DFT results

r²SCAN gives double perovskite Ba2YSbO6 (Fm-3m) a Pugh's ratio B/G of 1.66, a v$_l$ of 6.34 km s⁻¹, a transverse speed of sound of 3.66 km s⁻¹, an average sound velocity of 4.07 km s⁻¹, a Θ$_D$ of 491 K and a theoretical minimum κ$_L$ of 1.3 W m-1 K-1.

r²SCAN predicts that Ti2FeIr2CuIn2 (P-4m2) (remark: metallic, and in good metals electrons carry most of the heat) has a Pugh's ratio B/G of 3.41, a v$_l$ of 4.67 km s⁻¹, a transverse speed of sound of 2.14 km s⁻¹, an average sound velocity of 2.42 km s⁻¹, a Θ$_D$ of 289 K and a theoretical minimum κ$_L$ of 0.81 W m-1 K-1.

r²SCAN gives RhP3 (Im-3) (remark: metallic, and in good metals electrons carry most of the heat) a Pugh's ratio B/G of 1.49, a v$_l$ of 7.81 km s⁻¹, a transverse speed of sound of 4.65 km s⁻¹, an average sound velocity of 5.15 km s⁻¹, a Θ$_D$ of 607 K and a theoretical minimum κ$_L$ of 1.5 W m-1 K-1.

r²SCAN gives monoclinic distrontium titanate (P2$_1$/c, no. 14) a Pugh's ratio B/G of 2.17, a v$_l$ of 5.59 km s⁻¹, a transverse speed of sound of 2.99 km s⁻¹, an average sound velocity of 3.34 km s⁻¹, a Θ$_D$ of 398 K and a theoretical minimum κ$_L$ of 1.0 W m-1 K-1.

r²SCAN gives orthorhombic Sc$_3$RhInAl$_2$Ge$_2$ (Amm2, no. 38) (remark: metallic, and in good metals electrons carry most of the heat) a Pugh's ratio B/G of 1.48, a v$_l$ of 6.04 km s⁻¹, a transverse speed of sound of 3.60 km s⁻¹, an average sound velocity of 3.99 km s⁻¹, a Θ$_D$ of 452 K and a theoretical minimum κ$_L$ of 1.1 W m-1 K-1.

r²SCAN gives RbK2GdV2O8 (P-3m1) a Pugh's ratio B/G of 1.76, a v$_l$ of 4.73 km s⁻¹, a transverse speed of sound of 2.69 km s⁻¹, an average sound velocity of 2.99 km s⁻¹, a Θ$_D$ of 347 K and a theoretical minimum κ$_L$ of 0.85 W m-1 K-1.

r²SCAN gives monoclinic Sc$_6$O$_5$N (C2/m, no. 12) (remark: metallic, and in good metals electrons carry most of the heat) a Pugh's ratio B/G of 1.53, a v$_l$ of 8.88 km s⁻¹, a transverse speed of sound of 5.25 km s⁻¹, an average sound velocity of 5.82 km s⁻¹, a Θ$_D$ of 777 K and a theoretical minimum κ$_L$ of 2.2 W m-1 K-1.

r²SCAN gives tetragonal La$_2$Fe$_3$CoSi$_4$ (P-4m2, no. 115) (remark: metallic, and in good metals electrons carry most of the heat) a Pugh's ratio B/G of 1.49, a v$_l$ of 5.58 km s⁻¹, a transverse speed of sound of 3.32 km s⁻¹, an average sound velocity of 3.68 km s⁻¹, a Θ$_D$ of 427 K and a theoretical minimum κ$_L$ of 1.0 W m-1 K-1.

r²SCAN predicts that tetragonal Sc$_5$Ni$_2$Ge (I4/mcm, no. 140) (remark: metallic, and in good metals electrons carry most of the heat) has a Pugh's ratio B/G of 3.09, a v$_l$ of 5.19 km s⁻¹, a transverse speed of sound of 2.47 km s⁻¹, an average sound velocity of 2.78 km s⁻¹, a Θ$_D$ of 312 K and a theoretical minimum κ$_L$ of 0.80 W m-1 K-1.

r²SCAN gives tetragonal MgPt$_5$Te (P4/mmm, no. 123) (remark: metallic, and in good metals electrons carry most of the heat) a Pugh's ratio B/G of 2.81, a v$_l$ of 4.14 km s⁻¹, a transverse speed of sound of 2.03 km s⁻¹, an average sound velocity of 2.28 km s⁻¹, a Θ$_D$ of 264 K and a theoretical minimum κ$_L$ of 0.69 W m-1 K-1.

r²SCAN predicts that orthorhombic silver(I) metaphosphate (Pnma, no. 62) has a Pugh's ratio B/G of 1.75, a v$_l$ of 2.39 km s⁻¹, a transverse speed of sound of 1.36 km s⁻¹, an average sound velocity of 1.51 km s⁻¹, a Θ$_D$ of 187 K and a theoretical minimum κ$_L$ of 0.49 W m-1 K-1.

r2SCAN+U gives trigonal AgBiNiF$_6$ (P-31c, no. 163) a Pugh's ratio B/G of 3.98, a v$_l$ of 3.25 km s⁻¹, a transverse speed of sound of 1.41 km s⁻¹, an average sound velocity of 1.59 km s⁻¹, a Θ$_D$ of 192 K and a theoretical minimum κ$_L$ of 0.55 W m-1 K-1.